| Crystal | Symmetry | Theory | Remark | Energy of mixing from CsAgPo and CsCuPo in the P4/nmm structure [meV/atom] |
|---|---|---|---|---|
| Cs4Cu3AgPo4 | I-42m | PET-MAD-S 1.6 (machine-learned potential) | doubtful: the cell and its end members may not have kept one structure | 7.745 |